Simulation summary

OH on Br-precovered Mo(110) (5.3 Br/nm²), lateral cell area: 1.12 nm²; RPBE//rev-vdW-DF2 (remark: the same calculation in rev-vdW-DF2 missed its lab check on clean surfaces); formation energy with H$_2$O(g) and H$_2$(g) as reference states: -0.45 eV; change in adsorption energy relative to the clean surface (positive = weaker binding): 0.43 eV
H$_3$PO$_4$-facilitated reaction of water with SiH(SiH$_3$)$_2$-SiH$_3$ (a silicon cluster model) that breaks the Si–Si bond in aqueous solution, extra explicit waters: 3, etchant: 1 M, mechanism: associative; r²SCAN-D4/SMD//B3LYP-D4 (remark: this method missed its lab check); reactant-complex free energy at 25 °C, referenced to the free reactants: 28.8 kJ/mol; ΔG(separated reactants → intermediate adduct) at 25 °C: 136.5 kJ/mol; G(TS2) − G(separated reactants) for Si–Si cleavage with H transfer at 25 °C: 158.9 kJ/mol; relative Gibbs energy of the post-reaction complex (25 °C, separated reactants as zero): -17.6 kJ/mol
Si(100)-(2×1), with one F on each dimer atom, etch step (*Si)2(*SiF)Si• + ClF3(g) → (*Si)2(*SiF)SiF + ClF2(g) (the dangling bond taking F from ClF3), 1.18 nm² cell; rev-vdW-DF2//r²SCAN+rVV10 (remark: not checked against measurements; its electronic state is in doubt; other bonds change too); reaction energy from the separated reactants to the adsorbed products, before desorption: -5.43 eV
Sn(SH)$_4$(g) dissociating to Sn(SH)$_3$(g) and SH(g); CCSD(T)//ωB97X-D3(BJ) (remark: not checked against measurements); bond dissociation energy at 0 K: 2.91 eV